Calculated properties

According to rVV10, neutral vanadium on the Te site (site 2 of 4) in WMo2VTe8 (space group Pmm2) (24-atom supercell) (remark: doubtful: the cells may be in different spin or electronic states, so their differences needn't come from the stated change) has an electron spin polarization in an energy window around EF of -17.94 %, a total magnetization of the cell of 1.021 μB and a maximum local spin moment of 0.683 μB. At the r2SCAN level, Ag replacing Co in TiCoSi (space group P-62m) (1 out of 9) shows an a of 6.017 Å, a c-axis lattice parameter of 3.708 Å, a ⟨dNN⟩ (dopant site, 12-fold coordination) of 2.714 Å and a lattice volume change on a per-atom basis of 2.507 %. According to r2SCAN, Nb6Ta4MoTi (space group Imm2) has a cell volume per atom of 18 Å³/atom. According to r2SCAN, a neutral In interstitial in RbLi2InCl6 (space group R-3) (30-atom cell) has a total magnetization of the cell of 1 μB and a maximum local spin moment of 0.365 μB. According to HSE06, Ca replacing Mg (next to 1 Al, 4 Cu and 8 Mg) in Mg2CuAl (space group P4mm) (1 out of 16) has a DOS within ~0.4 eV of EF of 0.272 states/eV per atom. At the LDA level, BiSeI (space group Pnma) (remark: doubtful: it includes the strain energy of another functional's geometry) shows an enthalpy of formation of -0.5 eV/atom. When BiSeI (Pnma) is measured, the formation enthalpy is -27.2 kcal/mol (vapour pressure measurement). At the r2SCAN+D3(BJ) level, Te replacing Se (site 1 of 5) in Sn3GeS3Se5 (space group Pm) (1 out of 10) shows an a of 6.445 Å, a lattice constant b of 3.734 Å, a c-axis lattice parameter of 12.38 Å, a ⟨dNN⟩ (dopant site, 3-fold coordination) of 2.854 Å and a lattice volume change on a per-atom basis of 2.104 %. According to r2SCAN0, I replacing Br in H4CoO2Br2 (space group C2/m) (1 out of 6) has a calculated gap between the highest occupied and lowest unoccupied levels of 5.203 eV, a total magnetization of the cell of 9 μB and a maximum local spin moment of 2.659 μB. At the r2SCAN+SOC level, Nb replacing vanadium in TiVMo6 (space group P4/mmm) (1 out of 4) shows a substitutional energy of 0.1 eV. According to HISS, the (100) surface of YNbAsO (space group P4/nmm) (9.8 Å film) (remark: doubtful: it includes the strain energy of another functional's geometry) has a surface formation energy of 1.6 J/m². At the r2SCAN+SOC level, a (110) slab of MgScPtAu (space group F-43m) (d_slab = 11.5 Å) shows a WF of 3.9 eV. At the r2SCAN level, neutral Ga on the Ag site (site 2 of 2) in Ag6ZnGa5 (space group C2/m) (relative to the pure elements, supercell of 36 atoms) shows a defect formation enthalpy ΔHf of 0.2 eV. According to PBEsol, CsRb2Au3Sb2 (space group R-3m) has a Debye temperature ΘD from the average sound velocity of 118.3 K. According to r2SCAN, Sr replacing K in K2B2S7 (space group P-1) (1 out of 8) has a total magnetization of the cell of 1 μB and a maximum local spin moment of 0.245 μB. According to HSE06, InBiO4 (space group P2/c) has a calculated largest eigenvalue gap in the neighborhood of the Fermi level of 1.372 eV and a calculated gap between the highest occupied and lowest unoccupied levels of 1.131 eV. At the PBEsol level, a (10-11) slab of CaSn2Bi2 (space group R-3m) (d_slab = 11.6 Å) shows a surface formation energy of 0.8 J/m². According to HSE06, a (010) slab of Hg3SeTe2 (space group Imm2) (d_slab = 6.8 Å) has a calculated min. direct gap of 1.421 eV. According to r2SCAN+rVV10, Cu replacing vanadium in α-V2O5 (space group Pmmn) (1 out of 8) has a total magnetization of the cell of 2.002 μB and a maximum local spin moment of 1.369 μB. According to r2SCAN, PdNi2InSb (space group P3m1) has an a of 4.200 Å, a c-axis lattice parameter of 5.354 Å, a D_calc of 9.346 g/cm^3, a mean nearest-neighbour (NN) spacing of 2.558 Å and a shortest interatomic distance of 2.433 Å. According to HSE06, a (100) slab of ZrSnO4 (space group I-4m2) (d_slab = 5.9 Å) has a conduction band minimum below the vacuum level of 3.2 eV. According to HSE06, a (11-20) slab of Ga3AlP3Sb (space group R3m) (d_slab = 7.9 Å) has a calculated min. direct gap of 1.917 eV. According to PBEsol, Cd3ZnSe3Te (space group Cm) has a calculated min. direct gap of 0.390 eV. According to r2SCAN, a (110) slab of LaNi2GeSb (space group P4/nmm) (d_slab = 4.3 Å) has a DOS within ~0.2 eV of EF of 0.711 states/eV per atom. According to BLYP, a neutral Cd vacancy in Cd2HgS2Te (space group Imm2) (30-atom supercell) has a calculated largest eigenvalue gap in the neighborhood of the Fermi level of 0.427 eV and a calculated gap between the highest occupied and lowest unoccupied levels of 0.000 eV. At the PBEsol level, a neutral Ni vacancy in HfZr2Ni4Bi4 (space group Fmm2) (relative to the pure elements, supercell of 33 atoms) shows a defect formation enthalpy ΔHf of 1.1 eV. According to optB88-vdW, Ca4AgPd3Zn2 (space group C2) has a calculated electronic band gap of 0.0 eV. According to OFR2, Fe replacing Cu in Cu3AsS4 (space group P-43m) (1 out of 12) (remark: doubtful: it includes the strain energy of another functional's geometry) has a substitutional energy of -0.2 eV. According to BEEF-vdW, a (100)-oriented film of RhPd4Ni4 (thickness ≈ 8 Å, indices referred to the ordered cell) has a WF of 4.8 eV. At the r2SCAN level, a (100) slab of ScFeSi (space group I4/mmm) (d_slab = 7.7 Å) shows a DOS within ~0.2 eV of EF of 0.574 states/eV per atom, an electron spin polarization in an energy window around EF of 0.30 % and a maximum local spin moment of 2.722 μB. According to r2SCAN, Sr8Si3GeO16 (space group P1) has an enthalpy of formation of -3.2 eV/atom. At the PBEsol level, a neutral Cu vacancy in AgCu2Cl4 (space group P-42m) (28-atom supercell) shows a DOS within ~0.4 eV of EF of 0.960 states/eV per atom, an electron spin polarization in an energy window around EF of -18.93 %, a total magnetization of the cell of 3.199 μB and a maximum local spin moment of 0.261 μB. According to HSE06, a (100) slab of Co3NiSiGe (space group Pmn2_1) (d_slab = 7.4 Å) (remark: doubtful) has a WF of 4.6 eV.